Calculations on the (H_i–V_Hf) defect complex in hafnium orthosilicate (HfSiO4) (I41/amd) with r²SCAN yield a binding energy Eb (energy released on pairing) for (V_Hf-H_i)^1- from V_Hf^2- + H_i^1+ of 2.63 eV.
With r²SCAN+rVV10 with HSE06 band edges, we obtain for Te_i in wurtzite zinc telluride a number of unpaired electrons in the +1 charge state of 1, a number of unpaired electrons in the 0 charge state of 0.00 and a number of unpaired electrons in the -2 charge state of 0.00.
With r²SCAN+U, we obtain for the (01-12) facet of GaFeF6 (R-3) (half a plane of F termination above 2 F, FeGa, 2 F and 2 F) a surface energy γ of 0.71 J m-2.
Calculations on the (1 1 1) facet of AlMoFe2 (Fm-3m) (half a plane of Fe termination above Al and, on the other side, half a plane of Fe termination above Mo) with r²SCAN yield a surface energy averaged over both terminations of 2.70 J m-2 and an isotropic part of the mean tensile surface stress of 1.8 N/m.
With HSE06, we obtain for Mg_Y in strontium yttrium oxide (SrY2O4) (Fd-3m) (remark: further charges may be stable) an ε(1+/1−) − Ev of 0.82 eV and an Ec − ε(1+/1−) of 4.46 eV.
With HSE06, we obtain for Al_Be in BeHgS2 (I-42d) an ε(1+/0) − Ev of 2.48 eV and an Ec − ε(1+/0) of 0.02 eV.
With r²SCAN, we obtain for the (110) surface of TmPdGa2 (Cmcm) (ending in Tm over Pd) a surface relaxation Δz of the outer Tm atoms (relative to the slab center, outward positive) of -0.28 angstrom.
With r²SCAN, we obtain for the (10-11) facet of BaPb3-type yttrium trialuminide (half a plane of YAl termination above Y) a surface relaxation Δz of the outer Al atoms (relative to the slab center, outward positive) of -0.36 angstrom and a surface relaxation Δz of the outer Y atoms (relative to the slab center, outward positive) of -0.11 angstrom.
With r²SCAN with HSE06 band edges, we obtain for Mg vacancy in MgBeSi2P4 (I-4) (remark: further charges may be stable) a ZPL energy for electron capture by the +2 charge state of 1.07 eV, a structural relaxation energy after a defect of charge +2 captures an electron of 0.40 eV, an average vibrational quantum for electron capture by a centre of charge +2 of 29 meV, a classical NMP barrier (e⁻ capture, initial charge state +2) of 0.28 eV, a luminescence peak if a centre of charge +2 captures an electron radiatively of 0.67 eV and an emission FWHM at 300 K for electron capture in charge state +2 of 0.35 eV.
Calculations on GaAuI3Br (P1) with r²SCAN+rVV10 yield an exfoliation energy per unit area of 12.9 meV/Å², a layer exfoliation energy (ΔE_exf) of 91 meV per atom, a ΔV_vac across the monolayer of 0.60 eV, a vertical distance between the top and bottom atoms of a layer of 3.92 angstrom and an interlayer distance in the bulk crystal of 5.31 angstrom.
With r²SCAN+rVV10, we obtain for the (0 0 1) facet of InBiSe2 (C2/m) (half a plane of In termination above Se) an electron work function of 4.58 eV.
With r²SCAN with HSE06 band edges, we obtain for V_Ag in Ag4Rb2S3 (C2/m) (Wyckoff position 4i (0.49, 0, 0.63), at the chemical potential limit that most favours the defect) a formation energy with the Fermi level at midgap of 0.02 eV.